DFT results

compound	space group	system	theory	remark	result
amorphous Ga-Zn-O with Ga:Zn = 1:5	-	O atom (neighbours Zn at 1.89 Å (which has 4 O), Zn at 1.89 Å (4 O), Zn at 1.94 Å (4 O); 2.55 Å from the defect) at interstitial H (charge -1; as H on metal; nearest metals Zn at 1.6 Å, Zn at 1.7 Å, Zn at 2.4 Å, Zn at 2.4 Å and Zn at 3.0 Å)	HSE06 ΔSCF on r2SCAN geometries	not checked against measurements; a learned potential made the glass; usually not the lowest form at this charge; without the cell's charged background, about 0.2 eV higher per unit of positive charge	XPS chemical shift ΔE$_b$ of the O 1s level relative to its mean in the defect-free film -1.07 eV
CH$_2$* on Ru(0001) at an acac precoverage of 2.5 nm⁻²	-	1.59 nm² cell, acac: acetylacetonate	r2SCAN+rVV10//rev-vdW-DF2	the same calculation in rev-vdW-DF2 missed its lab check on clean surfaces; the clean surface's cell may differ in width	adsorption energy relative to that on the clean surface (positive = destabilized) 0.18 eV
monoclinic O$_2$Zr	-	Si$_\text{Zr}$–Ge$_\text{Zr}$ center, lowest formation energy configuration for each q	HSE06	not checked against measurements	ε(+/0) − E$_v$ 0.84 eV; pressure coefficient of the (+1/0) charge transition level with respect to the valence band edge -5 meV/GPa; pressure coefficient of E$_C$ − ε(+1/0) 1 meV/GPa
one F atom on suspended 1H-WS$_2$ monolayer with a closest-spaced top–bottom pair of S vacancies	-	at the transition state for permeation	r2SCAN+rVV10	bonds of the sheet break open	perpendicular distance to the sheet mid-plane 0.00 Å; Bader effective charge of F -0.79 e; on-site magnetic moment of F within the PAW radius 0.02 μ_B; shortest guest–sheet F–W distance 2.10 Å; maximum displacement magnitude u$_{max}$ among sheet atoms 0.47 Å; sheet deformation energy 3.17 eV
step from cyclo[C(CHCH$_2$)CH(O)CHCHCH]* and O* (initial state) to cyclo[C(CHCH)CH(O)CHCHCH]* and OH* (final state) on the Rh(100) facet	-	-	r2SCAN+rVV10//rev-vdW-DF2	not checked against measurements	surface reaction energy ΔE, each adsorbate in its own cell -0.10 eV
amorphous In-Zn oxide (In:Zn = 1:1)	-	O atom (bonded to 1 In and 3 Zn; 3.20 Å from the defect) at interstitial H (charge +1; as a hydroxyl; nearest metals Zn at 2.5 Å, Zn at 2.5 Å, Zn at 2.5 Å, In at 2.7 Å and In at 2.8 Å)	r²SCAN	such values missed their lab check; a learned potential made the glass; includes a lasting rearrangement of the glass	¹⁷O C_Q -1.13 MHz; electric field gradient asymmetry parameter 0.88
B1 MgO	-	B$_\text{O}$, neutral defect with 3 unpaired electrons, concentration 1 × 10²⁰ cm⁻³	PBEsol (partly with r2SCAN force constants) + T-matrix and Boltzmann transport	the same calculation in r2SCAN missed its lab check; leaves out scattering by the defect's spin or reorientation	avg. phonon-defect scattering rate (ΔIFC only, f = 2 THz) 0.085 ns⁻¹; avg. phonon-defect scattering rate (ΔIFC only, f = 3 THz) 0.52 ns⁻¹; avg. phonon-defect scattering rate (ΔIFC only, f = 4 THz) 2.1 ns⁻¹; avg. phonon-defect scattering rate (ΔIFC only, f = 6 THz) 21 ns⁻¹; avg. phonon-defect scattering rate (ΔIFC only, f = 8 THz) 130 ns⁻¹; avg. phonon-defect scattering rate (ΔIFC only, f = 12 THz) 140 ns⁻¹
Pca2₁ HfO$_2$ with Al on 6.25% and W on 3.12% of the cation sites	-	fully relaxed, one Hf$_{29}$Al$_2$WO$_{64}$ special quasirandom structure (SQS), single-domain, x_1 along the long axis and x_3 along P, with P referenced to fluorite	LDA	not checked against measurements	piezoelectric stress coefficient e$_{33}$ -1.66 C m⁻²; piezoelectric stress coefficient e$_{31}$ -1.92 C m⁻²; piezoelectric stress coefficient e$_{32}$ -1.59 C m⁻²; piezoelectric stress coefficient e$_{15}$ -0.31 C m⁻²; piezoelectric stress coefficient e$_{24}$ 0.75 C m⁻²
fluorinated hexagonal (wurtzite) ZnO(10$\bar{1}$0) with a surface F density of 11.9 nm⁻²	-	surface Zn atom (bonded to 3 F and O, and to O of the adsorbate; 1.3 Å below the adsorbate-free surface's top heavy atom) beside intact adsorbed acetic acid, θ = 0.75 nm⁻²	PBEsol ΔSCF on r2SCAN+rVV10 geometries	its lab check passed, but had no case like this; the surface is metastable, as it has a lower form	Zn 2p3/2 binding energy shift relative to the substrate peak 0.41 eV
monoclinic HfO$_2$	P2$_1$/c, #14	Zr$_\text{Hf}$–In$_\text{Hf}$ center, charge 0, spin 1/2, about C1 symmetry, nucleus: Hf with 7 O at 2.05 to 2.24 Å, 2.11 Å from the atom with the most spin	DD-PBE0 on HSE06 geometries	-	integrated spin magnetization in the atom's Voronoi volume -0.007 electrons
Al$_3$Nb	I4/mmm, #139	D0₂₂, uniaxial tension along [111], other stresses relaxed	r²SCAN	past the first instability in r2SCAN	minimum acoustic wave modulus ρv_min² (15% strain in tension) 22.6 GPa
the aqueous cleavage of the Si-Si bond of Si(SiH3)F2-SiH3 (a cluster model of silicon) by H3PO4	-	3 further explicit waters, etchant at 1 mol/L, associative path	LC-ωPBE-D3(BJ)/SMD//B3LYP-D4	this method missed its lab check	Gibbs free energy change for forming the intermediate adduct from the separated reactants at 25 °C 14.0 kJ/mol
clean AlN(10$\bar{1}$0) slab	-	surface N atom (bonded to H and 3 Al; level with the adsorbate-free surface's top heavy atom) beside the adsorbed product of the step N2H4 → NHNH2* + H* (N2H4 dissociates at a bond to H), θ = 1.08 nm⁻²	r2SCAN ΔSCF on r2SCAN+rVV10 geometries	its lab check passed, but had no case like this; the product may have lower forms	N 1s binding energy (referenced to the vacuum level of the adsorbate-free surface, calibrated to one measured line) 402.28 eV; N 1s binding energy shift relative to the substrate peak 1.17 eV; N 1s CLS in the initial-state approximation, relative to the substrate peak 0.44 eV; final-state component of the N 1s CLS (referenced to the substrate line) 0.73 eV
short-circuited asymmetric capacitor of tetragonal BaTiO$_3$ (001) (P4mm) on SrRuO$_3$(001) with SrO termination, topped by Ag(001)	-	film 17 cation planes thick, TiO$_2$-terminated, cubic perovskite SrRuO$_3$ and fcc Ag both strained to fit the film, abrupt interfaces and a single domain, polarized downward	r2SCAN+rVV10	not checked against measurements; carriers spilled into the film in r2SCAN+rVV10, so barriers and fields reflect a pinned band edge, not the interface	out-of-plane polarization at the film center normalized to the bulk value 104 %
O$_2$ on the (101) surface of α-cristobalite SiO$_2$ carrying 4.9 Si–H groups per nm²	-	coverage 0.61 per nm², reacted: O2H (with H from the surface, on Si)	ωB97M-V//r2SCAN+rVV10	not checked against measurements; other products may be lower	reactive chemisorption energy, gas-phase reference (negative = exothermic) -2.55 eV
Janus monolayer of SnS-type SiGeS$_2$ with the SiS half above and the GeS half below	-	in a form that is relaxed from a start with the two planes slid opposite ways, and the metals close together between the chalcogens, on the polar form's lattice	r2SCAN+rVV10	not checked against measurements; the gap closes away from the polar form, so it's sensitive to the k-mesh	ΔE vs. the polar structure -184.84 meV per 4-atom cell